DFT results

PuIn3 in Pm-3m was studied in LDA (remark: not the ground state), where its elastic constant C12 equals 51.24 GPa, its elastic constant C44 equals 52.67 GPa, its largest spin moment on one atom equals 5.042 μB, its Poisson's ratio (Hill average) equals 0.251, its longitudinal speed of sound in a polycrystal equals 3.546 km/s and its transverse speed of sound in a polycrystal equals 2.046 km/s.